According to RPBE + dilute-defect thermodynamics, TiSi2 [Fddd] (0.2 at.% excess Si, with a the shortest axis and c the longest) (remark: the same calculation in r2SCAN missed its lab check on diffusion in compounds) has a c-axis effective activation energy for diffusion mediated by Si vacancies at 300 °C, E_f + Em of 3.94 eV, a c-axis effective activation energy for diffusion mediated by Ti vacancies at 300 °C, E_f + Em of 4.00 eV, a c-axis effective activation energy for diffusion mediated by Si interstitials at 300 °C, E_f + Em of 1.70 eV and a c-axis effective activation energy for diffusion mediated by Ti interstitials at 300 °C, E_f + Em of 6.53 eV.
According to PBEsol + dilute-defect thermodynamics, pentatitanium trisilicide [P6₃/mcm] (0.2 at.% excess Ti) (remark: the same calculation in r2SCAN missed its lab check on diffusion in compounds; a lower path may exist) has a Q_eff for basal-plane diffusion via Si vacancies at 300 °C, E_f + Em of 5.29 eV, a total effective activation energy Q for diffusion perpendicular to the c axis by the Si antisite/vacancy defect pair at 300 °C, sum of formation and migration terms of 10.89 eV, a total effective activation energy Q for diffusion perpendicular to the c axis by the Ti antisite/vacancy defect pair at 300 °C, sum of formation and migration terms of 4.23 eV, an effective activation energy of diffusion perpendicular to the c axis at 300 °C, Si interstitial mechanism, formation and migration included of 6.95 eV and an effective activation energy of diffusion perpendicular to the c axis at 300 °C, Ti interstitial mechanism, formation and migration included of 4.56 eV.
At the r²SCAN + dilute-defect thermodynamics level, Rh₂Si [Pnma] (0.2 at.% excess Rh) (remark: this method missed its lab check on diffusion in compounds; a lower path may exist) shows a c-axis effective activation energy for diffusion mediated by Si vacancies at 300 °C, E_f + Em of 3.65 eV, an Ea = E_f + Em for diffusion along [001] mediated by Rh antisite-vacancy pairs at 300 °C, effective value of 3.24 eV and an effective Ea of diffusion by the divacancy mechanism at 300 °C, c direction, sum of formation and migration energies of 3.58 eV.
At the RPBE + dilute-defect thermodynamics level, scandium monosilicide [Cmcm] (0.2 at.% excess Si) (remark: the same calculation in r2SCAN missed its lab check on diffusion in compounds; a lower path may exist) shows an effective activation energy for diffusion via Si vacancies along the b axis at 300 °C (formation + migration) of 7.01 eV, an effective activation energy for diffusion along b via the Si antisite-vacancy pair at 300 °C (formation + migration) of 2.28 eV, an effective activation energy for divacancy-mediated diffusion along the b axis at 300 °C (formation + migration) of 5.06 eV and a Q_eff for Si interstitial-mediated diffusion, ∥ b, 300 °C (E_f + Em) of 3.43 eV.
At the r²SCAN + dilute-defect thermodynamics level, dihafnium silicide [I4/mcm] (0.2 at.% excess Si) (remark: this method missed its lab check on diffusion in compounds; a lower path may exist) shows a Q_eff for basal-plane diffusion via Si vacancies at 300 °C, E_f + Em of 10.93 eV, a total effective activation energy Q for diffusion perpendicular to the c axis by the Hf antisite/vacancy defect pair at 300 °C, sum of formation and migration terms of 16.18 eV, a total effective activation energy Q for diffusion perpendicular to the c axis by the Si antisite/vacancy defect pair at 300 °C, sum of formation and migration terms of 5.08 eV, an in-plane (⟂ c) effective diffusion activation energy at 300 °C, divacancy mechanism, including formation and migration terms of 8.80 eV, an effective activation energy of diffusion perpendicular to the c axis at 300 °C, Hf interstitial mechanism, formation and migration included of 8.77 eV and an effective activation energy of diffusion perpendicular to the c axis at 300 °C, Si interstitial mechanism, formation and migration included of 4.51 eV.
At the PBEsol + dilute-defect thermodynamics level, hafnium disilicide [Cmcm] (0.2 at.% excess Si) (remark: the same calculation in r2SCAN missed its lab check on diffusion in compounds) shows a c-axis effective activation energy for diffusion mediated by Si vacancies at 300 °C, E_f + Em of 1.59 eV, an Ea = E_f + Em for diffusion along [001] mediated by Hf antisite-vacancy pairs at 300 °C, effective value of 6.84 eV and a c-axis effective activation energy for diffusion mediated by Si interstitials at 300 °C, E_f + Em of 3.94 eV.
At the r²SCAN + dilute-defect thermodynamics level, ditantalum silicide [I4/mcm] (0.2 at.% excess Ta) (remark: this method missed its lab check on diffusion in compounds) shows a c-axis effective activation energy for diffusion mediated by Si vacancies at 300 °C, E_f + Em of 2.01 eV, a c-axis effective activation energy for diffusion mediated by Ta vacancies at 300 °C, E_f + Em of 6.87 eV, an Ea = E_f + Em for diffusion along [001] mediated by Ta antisite-vacancy pairs at 300 °C, effective value of 2.50 eV, an effective Ea of diffusion by the divacancy mechanism at 300 °C, c direction, sum of formation and migration energies of 4.90 eV, a c-axis effective activation energy for diffusion mediated by Si interstitials at 300 °C, E_f + Em of 8.51 eV and a c-axis effective activation energy for diffusion mediated by Ta interstitials at 300 °C, E_f + Em of 7.88 eV.
According to PBEsol + dilute-defect thermodynamics, calcium monosilicide [Cmcm] (0.2 at.% excess Si) (remark: the same calculation in r2SCAN missed its lab check on diffusion in compounds; a lower path may exist) has an effective activation energy for diffusion via Si vacancies along the b axis at 300 °C (formation + migration) of 6.05 eV, an effective activation energy for diffusion along b via the Ca antisite-vacancy pair at 300 °C (formation + migration) of 9.90 eV, an effective activation energy for diffusion along b via the Si antisite-vacancy pair at 300 °C (formation + migration) of 1.33 eV, an effective activation energy for divacancy-mediated diffusion along the b axis at 300 °C (formation + migration) of 4.90 eV, a Q_eff for Ca interstitial-mediated diffusion, ∥ b, 300 °C (E_f + Em) of 5.95 eV and a Q_eff for Si interstitial-mediated diffusion, ∥ b, 300 °C (E_f + Em) of 1.80 eV.
According to RPBE + dilute-defect thermodynamics, diplatinum silicide [I4/mmm] (0.2 at.% excess Si) (remark: the same calculation in r2SCAN missed its lab check on diffusion in compounds; a lower path may exist) has a Q_eff for basal-plane diffusion via Si vacancies at 300 °C, E_f + Em of 5.41 eV, a total effective activation energy Q for diffusion perpendicular to the c axis by the Pt antisite/vacancy defect pair at 300 °C, sum of formation and migration terms of 10.06 eV and a total effective activation energy Q for diffusion perpendicular to the c axis by the Si antisite/vacancy defect pair at 300 °C, sum of formation and migration terms of 0.63 eV.
According to PBEsol + dilute-defect thermodynamics, YSi [Cmcm] (0.2 at.% excess Y) (remark: the same calculation in r2SCAN missed its lab check on diffusion in compounds; a lower path may exist) has an Ea^eff (V_Si, a axis, 300 °C), formation + migration of 4.71 eV, an effective activation energy for diffusion along a via the Si antisite-vacancy pair at 300 °C (formation + migration) of 11.49 eV, an effective activation energy for divacancy-mediated diffusion along the a axis at 300 °C (formation + migration) of 5.65 eV and a Q_eff (E_f + Em) for diffusion via Si interstitials, ∥ a, 300 °C of 5.98 eV.
According to r²SCAN + dilute-defect thermodynamics, palladium silicide [P-62m] (0.2 at.% excess Si) (remark: this method missed its lab check on diffusion in compounds; a lower path may exist; the crystal distorts easily, so it may depend on the cell) has a Q_eff for basal-plane diffusion via Si vacancies at 300 °C, E_f + Em of 4.09 eV, a total effective activation energy Q for diffusion perpendicular to the c axis by the Si antisite/vacancy defect pair at 300 °C, sum of formation and migration terms of 2.28 eV and an effective activation energy of diffusion perpendicular to the c axis at 300 °C, Si interstitial mechanism, formation and migration included of 3.22 eV.
According to r²SCAN + dilute-defect thermodynamics, hafnium monosilicide [Pnma] (0.2 at.% excess Si) (remark: this method missed its lab check on diffusion in compounds) has a c-axis effective activation energy for diffusion mediated by Si vacancies at 300 °C, E_f + Em of 7.57 eV, an Ea = E_f + Em for diffusion along [001] mediated by Hf antisite-vacancy pairs at 300 °C, effective value of 14.87 eV and a c-axis effective activation energy for diffusion mediated by Si interstitials at 300 °C, E_f + Em of 4.79 eV.
According to RPBE + dilute-defect thermodynamics, zirconium disilicide [Cmcm] (0.2 at.% excess Zr) (remark: the same calculation in r2SCAN missed its lab check on diffusion in compounds) has an Ea^eff (V_Si, a axis, 300 °C), formation + migration of 1.18 eV and a Q_eff (E_f + Em) for diffusion via Si interstitials, ∥ a, 300 °C of 4.63 eV.
According to PBEsol + dilute-defect thermodynamics, NbSi2 [P6222] (0.2 at.% excess Si) (remark: the same calculation in r2SCAN missed its lab check on diffusion in compounds) has a c-axis effective activation energy for diffusion mediated by Si vacancies at 300 °C, E_f + Em of 4.42 eV, an Ea = E_f + Em for diffusion along [001] mediated by Nb antisite-vacancy pairs at 300 °C, effective value of 10.35 eV, a c-axis effective activation energy for diffusion mediated by Nb interstitials at 300 °C, E_f + Em of 8.97 eV and a c-axis effective activation energy for diffusion mediated by Si interstitials at 300 °C, E_f + Em of 2.79 eV.
At the PBEsol + dilute-defect thermodynamics level, RhSi [Pnma] (0.2 at.% excess Rh) (remark: the same calculation in r2SCAN missed its lab check on diffusion in compounds) shows an effective activation energy for diffusion via Si vacancies along the b axis at 300 °C (formation + migration) of 1.63 eV, a Q_eff for Rh interstitial-mediated diffusion, ∥ b, 300 °C (E_f + Em) of 2.52 eV and a Q_eff for Si interstitial-mediated diffusion, ∥ b, 300 °C (E_f + Em) of 4.97 eV.
At the r²SCAN + dilute-defect thermodynamics level, nickel monosilicide [Pnma] (0.2 at.% excess Ni) (remark: this method missed its lab check on diffusion in compounds) shows an effective activation energy for diffusion via Si vacancies along the b axis at 300 °C (formation + migration) of 1.49 eV, an effective activation energy for diffusion along b via the Ni antisite-vacancy pair at 300 °C (formation + migration) of 1.27 eV, an effective activation energy for divacancy-mediated diffusion along the b axis at 300 °C (formation + migration) of 3.29 eV, a Q_eff for Ni interstitial-mediated diffusion, ∥ b, 300 °C (E_f + Em) of 2.51 eV and a Q_eff for Si interstitial-mediated diffusion, ∥ b, 300 °C (E_f + Em) of 4.93 eV.
According to RPBE + dilute-defect thermodynamics, zirconium monosilicide [Cmcm] (0.2 at.% excess Si) (remark: the same calculation in r2SCAN missed its lab check on diffusion in compounds) has an Ea^eff (V_Si, a axis, 300 °C), formation + migration of 7.16 eV, an effective activation energy for diffusion along a via the Zr antisite-vacancy pair at 300 °C (formation + migration) of 13.45 eV, an effective activation energy for divacancy-mediated diffusion along the a axis at 300 °C (formation + migration) of 5.54 eV and a Q_eff (E_f + Em) for diffusion via Si interstitials, ∥ a, 300 °C of 4.28 eV.
According to r²SCAN + dilute-defect thermodynamics, VSi2 [P6222] (0.2 at.% excess V) (remark: this method missed its lab check on diffusion in compounds) has a c-axis effective activation energy for diffusion mediated by Si vacancies at 300 °C, E_f + Em of 2.28 eV, a c-axis effective activation energy for diffusion mediated by Si interstitials at 300 °C, E_f + Em of 6.10 eV and a c-axis effective activation energy for diffusion mediated by V interstitials at 300 °C, E_f + Em of 5.55 eV.
According to RPBE + dilute-defect thermodynamics, palladium monosilicide [Pnma] (0.2 at.% excess Si) (remark: the same calculation in r2SCAN missed its lab check on diffusion in compounds) has a c-axis effective activation energy for diffusion mediated by Si vacancies at 300 °C, E_f + Em of 2.40 eV, a c-axis effective activation energy for diffusion mediated by Pd interstitials at 300 °C, E_f + Em of 3.95 eV and a c-axis effective activation energy for diffusion mediated by Si interstitials at 300 °C, E_f + Em of 2.30 eV.